BaAg2SnSeS2Te (P1) was studied in r2SCAN (remark: doubtful: it includes the strain energy of another functional's geometry), where its formation energy referenced to the P1 phases of BaAg2SnSe3Te and BaAg2SnS3Te equals 3.796 meV/atom. Within r2SCAN, Ba2Ag4Sn2SeS5Te2 (P1) (remark: doubtful: it includes the strain energy of another functional's geometry) is found to have a formation energy referenced to the P1 phases of BaAg2SnSe3Te and BaAg2SnS3Te of 1.532 meV/atom.